Calculated properties

Calculations on the complex formed by a C vacancy defect and B at the C position (VC–BC) in 4H-SiC in P6₃mc (both defects at cubic (k) sites of the C sublattice, net magnetic moment 1 μB when the charge is 0 and 0 μB when it is -1) with HISS (remark: such values missed their lab check) yield a reorganization energy in charge state 0, from the optimized geometry of charge state -1 of 0.78 eV, a Huang–Rhys factor in charge state 0, starting from the geometry of charge state -1 of 19, an accepting-mode phonon energy ħΩ for charge state 0, along the 0/-1 configuration coordinate of 39 meV, a reorganization energy in charge state -1, from the optimized geometry of charge state 0 of 0.77 eV, a Huang–Rhys factor in charge state -1, starting from the geometry of charge state 0 of 17 and an accepting-mode phonon energy ħΩ for charge state -1, along the 0/-1 configuration coordinate of 42 meV.